Calculated properties

According to r²SCAN+rVV10, ordered Cd₀.₅Zn₀.₅Te (space group #160) has an rms thermal displacement of Cd atoms parallel to c at 298 K of 0.150 Å, a root-mean-square displacement of cadmium perpendicular to the c axis at 298 K of 0.157 Å, an rms thermal displacement of Zn atoms parallel to c at 298 K of 0.141 Å, a root-mean-square displacement of zinc perpendicular to the c axis at 298 K of 0.136 Å, an rms thermal displacement of Te atoms parallel to c at 298 K of 0.126 Å and a root-mean-square displacement of tellurium perpendicular to the c axis at 298 K of 0.128 Å.
At the r²SCAN level, Ta₄FePt (space group #124) shows a highest Ta NQR frequency of 128 MHz.
At the r²SCAN level, Ag₂FeF₆ (space group #136) shows a magnon stiffness constant D of 226 meV Å² and an exchange constant A of 2.9 pJ/m.
According to r²SCAN, Zr2AuZn3 (space group Fmmm) has a main component Vzz of the EFG tensor at Au of 28.7 ×10²¹ V/m², an Au-site field-gradient asymmetry parameter of 0.07, a size of the Au NMR quadrupolar coupling CQ of 379 MHz and a highest Au NQR frequency of 190 MHz.